Calculated properties

Formula, System, Method, Remark, Charge state stable throughout the band gap of amorphous In2O3 [e]
C on O's site near the interface of amorphous HfO2 on amorphous In2O3, 6.4 Å into the amorphous In2O3 from interface 1, TASK, one site in one model; shallow levels aren't counted; includes a wider rearrangement of the stack; a lower state of another sort isn't counted, 6